First-principles data

Q: What does r2SCAN give for As1 O4 Sb1 in P21/m, monoclinic?
A: The mass per unit volume is 4.72 g/cm³, the energy above the convex hull of competing phases is 21 meV/atom and the E_coh per atom is 4.17 eV per atom.

Experiment gives InGaP2 (R3m) a band gap of 1.85 eV (CuPt-ordered, 298 K, ordered alloy, smallest gap observed).
Q: What does HSE06 give for CuPt-ordered InGaP2?
A: The calculated smallest valence-to-conduction band separation at the same k-point is 1.49 eV.

Task: estimate the r2SCAN+rVV10 result for lutetium oxychloride (LuOCl) in R-3m, rhombohedral.
Answer: magnetization M 0.00 Bohr magnetons per atom

Measurements on BeAl2O4 (Pnma) find a band gap of 9.0 eV (approximate value).
Q: What does derived from HSE06 and from r2SCAN's bands fitted to HSE06's (with spin-orbit coupling) give for olivine-type beryllium aluminate (temperature: 300, bands: hse06, carriers: holes, doping: 19)?
A: The calculated E_g (with SOC) is 8.33 eV.